Calculated properties

| Formula | Space group | Method | Remark | Highest optical phonon frequency at Γ [cm⁻¹] |
|---|---|---|---|---|
| PdAgZnIn | F-43m | PET-OMat-S (machine-learned potential) | without LO-TO splitting | 145 |
| CuAsF5 | C2/c | rVV10 | not the ground state; without LO-TO splitting | 605 |